zincblende GaAs, O–vacancy complex (OAs–VGa), charge -1, spin 1/2, about Cs symmetry, nucleus: As with 4 Ga at 2.45 to 2.50 Å, 4.17 Å from the atom with the most spin, mean of 2 alike / PBEsol on HSE06 geometries (remark: the isotropic part lacks core polarization; in a test radical the isotropic part was over 25% off the all-electron value) / A_iso(⁷⁵As) 15.9 MHz / ⁷⁵As anisotropic hyperfine constant b (A∥ = a + 2b) 14.2 MHz